## the third transition state in the aqueous cleavage of the Si-Si bond of SiH(OSiH3)2-SiH3 (a cluster model of silicon's native oxide) by F⁻ with NH4⁺, 3 further explicit waters, etchant at 1 mol/L, its parts already together, associative path; at this point: 2 H transfers
B3LYP-D4/C-PCM results
Si–Si distance to the leaving group: 3.826 Å
imaginary-mode frequency νi (magnitude): 1244 cm^-1

## the first transition state in the aqueous cleavage of the Si-Si bond of Si(OH)3-Si(SiH3)3 (a cluster model of silicon) by HF2⁻, 3 further explicit waters, etchant at 1 mol/L, associative path; at this point: Si-F forms
B3LYP-D4/C-PCM results
Si–Si distance to the leaving group: 2.337 Å
imaginary-mode frequency νi (magnitude): 128 cm^-1
bond-forming Si–F distance: 2.209 Å
angle θ between the incipient bond and the bond to the leaving group (LG): 78 degrees